Computed values

formula	space group	theory	Mg-site bond distance averaged over the first neighbor shell [Å]
ordered LaMg2.5Zn1.5	#5	r2SCAN meta-GGA	2.825
Ba2Mg2PBiO	#8	r2SCAN meta-GGA	1.976
Mg2SOCl2	#5	HSE06+D3	2.018